Simulation summary

Rh in place of one Pt atom 1.0 Å below the Si-terminated PtSi(011) surface, axes b < a < c
functional: rev-vdW-DF2
vertical position of Rh above the clean surface's outermost atoms: -0.98 Å
Δr(Rh) relative to the lattice site: 0.03 Å
nearest-neighbor Rh–Si distance: 2.31 Å
partial charge on Rh from Bader analysis: -0.83 e
maximum displacement of the host atoms: 0.09 Å

single Rh dopant replacing a host atom 0.3 Å under the Ru(10-11) surface
functional: rev-vdW-DF2
vertical position of Rh above the clean surface's outermost atoms: -0.26 Å
Δr(Rh) relative to the lattice site: 0.03 Å
nearest-neighbor Rh–Ru distance: 2.63 Å
partial charge on Rh from Bader analysis: -0.23 e
maximum displacement of the host atoms: 0.02 Å